Computed values

Task: estimate the ωB97M(2)//PBE0-D3(BJ) result for the gas-phase reaction SiHMe3 + NH3 → SiHMe2(NH2) + CH4.
Answer: heat of reaction at 298 K (ΔH, negative if exothermic) -56.0 kJ mol⁻¹

Task: estimate the LAK on r²SCAN geometries result for a Zn atom (neighbours O at 1.93, 1.97 and 1.98 Å; nearest metal Ga at 2.93 Å; 1.94 Å from the defect) at an O vacancy (charge +1; the missing O was bonded to 1 In and 2 Zn; nearest metals Zn at 1.9 Å, Zn at 2.0 Å, In at 2.7 Å, Ga at 3.6 Å and Zn at 3.6 Å) in amorphous InGaZnO4 (cooled at 270 K/ps) (remark: not checked against measurements; a learned potential made the glass; the isotropic part lacks core polarization; this form is never the stable one in HSE06).
Answer: isotropic part of the ⁶⁷Zn hyperfine interaction 244 MHz, ⁶⁷Zn hyperfine tensor eigenvalue closest to zero 234 MHz, intermediate-magnitude principal component of the zinc-67 hyperfine interaction 236 MHz and principal value of A(⁶⁷Zn) with the largest magnitude 261 MHz